Calculated properties

MACE-MPA-0 (machine-learned potential) run on Pb5MgSe3Te3 (space group P3m1) finished: isotropic shear modulus μ (Hill approximation) = 19.50 GPa, isotropic Young's modulus in the Voigt–Reuss–Hill (VRH) scheme = 50.78 GPa, elastic constant C11 = 62.35 GPa, elastic constant C12 = 30.38 GPa, elastic constant C13 = 33.70 GPa, elastic constant C33 = 65.78 GPa
EAM (force field) run on TaTi5Pt2 (space group P-4m2) finished: isotropic shear modulus μ (Hill approximation) = 31.93 GPa, isotropic Young's modulus in the Voigt–Reuss–Hill (VRH) scheme = 89.08 GPa, elastic constant C11 = 252.9 GPa, elastic constant C12 = 86.76 GPa, elastic constant C13 = 83.81 GPa, elastic constant C33 = 255.3 GPa
SevenNet-l3i5 (machine-learned potential) run on LaCdAg3Si2 (space group Amm2) finished: isotropic shear modulus μ (Hill approximation) = 22.92 GPa, isotropic Young's modulus in the Voigt–Reuss–Hill (VRH) scheme = 63.22 GPa, Poisson's ratio (Hill) = 0.379, polycrystalline longitudinal elastic wave velocity vl = 3.970 km/s, S-wave velocity of the polycrystalline material = 1.751 km/s, Debye temperature from elastic constants = 216.7 K
r2SCAN run on CuIn2BiSe2 (space group I-4m2) finished: isotropic shear modulus μ (Hill approximation) = 17.88 GPa, isotropic Young's modulus in the Voigt–Reuss–Hill (VRH) scheme = 47.87 GPa, elastic constant C11 = 82.51 GPa, elastic constant C12 = 27.65 GPa, elastic constant C13 = 41.40 GPa, elastic constant C33 = 59.76 GPa
MACE-MPA-0 (machine-learned potential) run on Sc2PbSb (space group Cmcm) finished: isotropic shear modulus μ (Hill approximation) = 28.10 GPa, isotropic Young's modulus in the Voigt–Reuss–Hill (VRH) scheme = 72.77 GPa, Poisson's ratio (Hill) = 0.295, polycrystalline longitudinal elastic wave velocity vl = 3.768 km/s, S-wave velocity of the polycrystalline material = 2.033 km/s, Debye temperature from elastic constants = 229.3 K
PET-MAD-S 1.6 (machine-learned potential) run on Sc4C2SbAs (space group P-6m2) finished: isotropic shear modulus μ (Hill approximation) = 55.64 GPa, isotropic Young's modulus in the Voigt–Reuss–Hill (VRH) scheme = 139.5 GPa, elastic constant C11 = 149.3 GPa, elastic constant C12 = 71.35 GPa, elastic constant C13 = 52.90 GPa, elastic constant C33 = 198.9 GPa
PET-MAD-S 1.6 (machine-learned potential) run on Pd7Al (space group Fm-3m) finished: isotropic shear modulus μ (Hill approximation) = 47.96 GPa, isotropic Young's modulus in the Voigt–Reuss–Hill (VRH) scheme = 131.6 GPa, elastic constant C11 = 204.5 GPa, elastic constant C12 = 153.5 GPa, elastic constant C44 = 73.16 GPa, Poisson's ratio (Hill) = 0.371
PET-OMat-S (machine-learned potential) run on Ta2Co3Cu (space group R-3m) finished: isotropic shear modulus μ (Hill approximation) = 97.17 GPa, isotropic Young's modulus in the Voigt–Reuss–Hill (VRH) scheme = 252.6 GPa, elastic constant C11 = 362.2 GPa, elastic constant C12 = 127.7 GPa, elastic constant C13 = 143.9 GPa, elastic constant C33 = 336.0 GPa
PET-OMat-S (machine-learned potential) run on NbIrCuAl5 (space group P3m1) finished: isotropic shear modulus μ (Hill approximation) = 48.97 GPa, isotropic Young's modulus in the Voigt–Reuss–Hill (VRH) scheme = 129.9 GPa, elastic constant C11 = 191.2 GPa, elastic constant C12 = 92.25 GPa, elastic constant C13 = 96.45 GPa, elastic constant C33 = 171.0 GPa
rVV10 run on XeC2O4F2 (space group C2/m) finished: isotropic shear modulus μ (Hill approximation) = 4.33 GPa, isotropic Young's modulus in the Voigt–Reuss–Hill (VRH) scheme = 11.56 GPa, Poisson's ratio (Hill) = 0.333
CHGNet 0.3.0 (machine-learned potential) run on Ti2MnF9 (space group P-3m1) finished: isotropic shear modulus μ (Hill approximation) = 21.58 GPa, isotropic Young's modulus in the Voigt–Reuss–Hill (VRH) scheme = 59.27 GPa, elastic constant C11 = 108.1 GPa, elastic constant C12 = 58.49 GPa, elastic constant C13 = 69.67 GPa, elastic constant C33 = 89.23 GPa
PET-OMat-S+D3(BJ) (machine-learned potential) run on Ca2LaInS4 (space group Imma), Imma order with 62% unlike pairs finished: isotropic shear modulus μ (Hill approximation) = 25.51 GPa, isotropic Young's modulus in the Voigt–Reuss–Hill (VRH) scheme = 65.65 GPa, frequency of the highest optical mode at Γ in the computed cell = 282.6 cm⁻¹, energy relative to the ordered P2/m structure = 5.390 meV/atom, Poisson's ratio (Hill) = 0.287, polycrystalline longitudinal elastic wave velocity vl = 4.673 km/s